Calculated properties

Q: What does r²SCAN give for Si-site Ge at the Si-core Frank partial dislocation of vacancy character in silicon carbide (SiC) (P6_3mc) (4H polytype, b = 1/4[0001], u = ⟨11-20⟩, stacking-fault plane (0001), lowest-energy core model found, linear defect density 1 per 12.3 Å)?
A: The distance from Ge to its nearest atom (in the bulk, charge 0) is 1.96 Å, the Löwdin charge of Ge (in the bulk, charge 0) is 0.89 e and the relaxation volume (in the bulk, charge 0) is 3.0 Å³.

Q: What does PBEsol give for random substitution of silicon by molybdenum in molybdenum disilicide (MoSi2) (I4/mmm) (3.2 per 100 lattice sites, i.e. 5% of the Si sublattice, ferromagnetic initialization) (remark: relaxed without spin)?
A: The typical distance from Mo to the nearest Mo is 3.10 Å, the typical distance from Mo to the nearest Si is 2.58 Å and the typical distance from Si to the nearest Si is 2.59 Å.

Task: estimate the DD-r2SCAN result for a Cr_Sn center in rutile stannic oxide (P4_2/mnm) (overall spin moment 1 μB when the defect charge is +1, 2 μB when it is 0) (remark: the spin is unsure; such values missed their lab check).
Answer: relaxation energy (charge +1, from the geometry of charge 0) 0.73 eV, Huang Rhys factor (charge +1, from the geometry of charge 0) 16, effective phonon energy (charge +1, along the +1/0 configuration coordinate) 35 meV, relaxation energy (charge 0, from the geometry of charge +1) 0.90 eV, Huang Rhys factor (charge 0, from the geometry of charge +1) 20 and effective phonon energy (charge 0, along the +1/0 configuration coordinate) 38 meV

Q: What does r2SCAN on HSE06 geometries give for the (N_O–Nb_Zr) defect complex in monoclinic zirconium dioxide (charge -1, spin 1/2, on the O site with 4 Zr at a mean 2.21 Å, about C1 symmetry, nucleus: O with 2 Zr at 2.03 to 2.07 Å and 1 Nb at 2.12 Å, 2.12 Å from the atom with the most spin)?
A: The quadrupole coupling eQVzz/h of ¹⁷O is 0.93 MHz and the net spin on the atom (in its Voronoi cell) is 0.019 electrons.

Q: What does LAK on r2SCAN geometries give for an O atom (bonded to 3 In and 1 Zn; 3.93 Å from the defect) at an O vacancy (charge 0; the missing O was bonded to 4 Zn; nearest metals Zn at 1.6 Å, Zn at 1.7 Å, Zn at 1.8 Å, Zn at 2.4 Å and Zn at 3.4 Å) in a-In-Zn-O (cation ratio In:Zn = 1:2) (remark: such values missed their lab check; a learned potential made the glass)?
A: The quadrupole coupling C_Q of ¹⁷O is -1.84 MHz.

Task: estimate the PBEsol ΔSCF on r2SCAN geometries result for the (O_N–Sc_Ga) defect complex in wurtzite gallium(III) nitride (charge +1, atom: Sc with 3 N at 2.04 to 2.06 Å and 1 O at 2.08 Å, part of the defect) (remark: such values missed their lab check, which had only other elements).
Answer: core-level Sc 2p binding-energy shift (relative to Sc on Ga's site at charge 0) 0.85 eV

Q: What does ωB97M-V/SMD//B3LYP-D4 give for the HF/H3O⁺ etching of the Ge-H bond of the Ge(SiH3)3-H cluster (model for SiGe) in water (explicit solvation by 3 extra waters, 1 molar etchant in preassociated form, direct channel, not via an adduct) (remark: this method missed its lab check; ωB97M-V's barriers for Ge and SiGe are far above those from measured etch rates)?
A: The gas-phase electronic part of the Gibbs energy barrier at 25 °C is 62.7 kJ/mol, the continuum solvation part of the Gibbs energy barrier at 25 °C is 25.1 kJ/mol, the zero-point part of the Gibbs energy barrier at 25 °C is 1.4 kJ/mol, the thermal enthalpy part of the Gibbs energy barrier at 25 °C is 2.6 kJ/mol and the entropic (-TΔS) part of the Gibbs energy barrier at 25 °C is 49.5 kJ/mol.

Q: What does PBEsol on HSE06 geometries give for a Pt_Ti center in rutile titania (charge -1, spin 1/2, about D2h symmetry, nucleus: Ti with 6 O at 1.91 to 2.01 Å, 2.95 Å from the atom with the most spin, mean of 2 alike) (remark: not checked against measurements)?
A: The quadrupole coupling eQVzz/h of ⁴⁷Ti is 16.4 MHz.

Task: estimate the RPBE on rescaled PBEsol geometries result for a free-standing (100) nanofilm (thickness 2.94 nm) of nickel (Ni) (Fm-3m) (17-monolayer film, J ∥ [011], 300 K) (remark: not checked against measurements).
Answer: ballistic conductance per width 59.4 G₀/nm, ballistic conductance per cross-sectional area 1.52 ×10¹⁵ S/m², ratio to the bulk's ballistic conductance per area 0.875, ratio to the bulk's conductivity (at the same constant relaxation time) 0.833 and share of the ballistic conductance in the majority spin channel 32 %

Task: estimate the HSE06-D3(BJ)//r2SCAN+rVV10 result for the reaction O-H* + O-TiCl3* → (O)2TiCl2* + HCl (later ligand exchange; following O-H* + TiCl4 → O-TiCl3* + HCl; the grafted Ti is bonded to two O and one OH of the surface) on amorphous Ta2O5 with 4.7 OH groups per square nanometer (1.27 nm² supercell) (remark: not checked against measurements; may be largely strain; one patch of a glass that a learned potential made).
Answer: reaction energy (to the separated products) 0.63 eV, reaction energy (to the adsorbed products, before desorption) 0.33 eV and desorption energy of the gaseous product 0.30 eV

Task: estimate the optB88-vdW//rev-vdW-DF2 result for the reaction Al(N(CH3)2)(Cp)* → Al(Cp)* + N(CH3)2* on Al-terminated NiAl(100) (remark: this method puts whole depositions too far uphill; an adsorbate's ring lies on the surface, and has nearly left its metal).
Answer: reaction energy (each species adsorbed separately) 0.17 eV

Q: What does ωB97M-V with measured sublimation enthalpies and rev-vdW-DF2's formation energy of the solid give for the reaction Ni(iPr-amd)2(g) + 1/3 Si3H8(g) → NiSi(s) + 2 CH3CH(CH3)NCHCH3(g) + 4/3 CH3CCH(g) + 2 HCN(g) + 11/3 H2(g) (iPr-amd: N,N'-diisopropylacetamidinate) (remark: this method missed its lab check)?
A: The reaction enthalpy at 298 K is 4.54 eV.